First-principles data

GGA-PBEsol gives Hf substituting for Nb in delta′-NbN (P63/mmc) (1 in 18) a N(E) within ~0.4 eV of EF of 0.239 states/eV per atom.

optB88-vdW predicts that a substitutional Ta impurity at the Nb site in Nb2O7Sr3 (I4/mmm) (sublattice concentration 1/4) has a N(E) within ~0.4 eV of EF of 0.234 states/eV per atom.

GGA-PBEsol gives a neutral Pd-site vacancy (site 4 of 4) in Pd9Ti2V (P4/mmm) (48-site supercell) a N(E) within ~0.4 eV of EF of 0.668 states/eV per atom, a spin polarization around the Fermi energy of 53.15 %, a total spin moment per cell of 5.759 μB and a largest atomic spin magnetic moment of 1.568 μB.

r2SCAN+SOC predicts that a neutral La-site vacancy in Ga2LaSc (P4/mmm) (32-site supercell) has a N(E) within ~0.4 eV of EF of 0.594 states/eV per atom.